Simulation summary

germanium disulfide [I-42d, no. 122], +2.4% uniaxial deformation along [110] / PBEsol (remark: without LO-TO splitting) / highest-frequency Γ mode without LO–TO splitting: 397 cm^-1
In2AlBAs4 [Amm2], on the lattice of In2AlBP4 / PET-OMAD-S (machine-learned potential) (remark: without LO-TO splitting) / highest-frequency Γ mode without LO–TO splitting: 622 cm^-1
Pt2RhSc [P4/mmm, no. 123], +1% uniaxial deformation along [100] / r²SCAN (remark: without LO-TO splitting) / highest-frequency Γ mode without LO–TO splitting: 239 cm^-1
magnesium zirconate [R-3, no. 148] / PBEsol (remark: without LO-TO splitting) / highest-frequency Γ mode without LO–TO splitting: 649 cm^-1
Al4AsInN4 [R3m, no. 160] / r²SCAN (remark: without LO-TO splitting) / highest-frequency Γ mode without LO–TO splitting: 771 cm^-1
CaF4Tl2 [I4/mmm, no. 139] / HSEsol (remark: without LO-TO splitting) / highest-frequency Γ mode without LO–TO splitting: 431 cm^-1
AlAsGa3Sb3 [Pmm2, no. 25] / LDA (remark: without LO-TO splitting) / highest-frequency Γ mode without LO–TO splitting: 337 cm^-1
Au5Ti [Cmmm, no. 65], at a pressure of 15 GPa / PBEsol (remark: without LO-TO splitting) / highest-frequency Γ mode without LO–TO splitting: 242 cm^-1
AlCaSr [P4/nmm, no. 129], lattice parameters set to SrCaZn values / r²SCAN (remark: without LO-TO splitting) / highest-frequency Γ mode without LO–TO splitting: 215 cm^-1
KLaTe2 [R3m, no. 160] / PBEsol (remark: without LO-TO splitting) / highest-frequency Γ mode without LO–TO splitting: 151 cm^-1
InKO2 [P63/mmc, no. 194] / PBE0 (remark: without LO-TO splitting) / highest-frequency Γ mode without LO–TO splitting: 523 cm^-1
Al3AsN2 [P3m1, no. 156] / PBEsol (remark: without LO-TO splitting) / highest-frequency Γ mode without LO–TO splitting: 684 cm^-1
Zn6SeSTe4 [I222], -2.4% biaxial strain in the (010) plane / Stillinger-Weber (force field) (remark: doubtful: it relaxed to a cell whose proportions differ from the given one's by over 8%; without LO-TO splitting) / highest-frequency Γ mode without LO–TO splitting: 396 cm^-1
Al4N3P [Cm, no. 8] / PET-MAD-S 1.6+D3(BJ) (machine-learned potential) (remark: without LO-TO splitting) / highest-frequency Γ mode without LO–TO splitting: 710 cm^-1
Al6NbTa [P4/mmm, no. 123], lattice parameters set to TaNbW6 values / HISS (remark: without LO-TO splitting) / highest-frequency Γ mode without LO–TO splitting: 283 cm^-1
Ca2I6InK [R3, no. 146] / PBEsol (remark: without LO-TO splitting) / highest-frequency Γ mode without LO–TO splitting: 178 cm^-1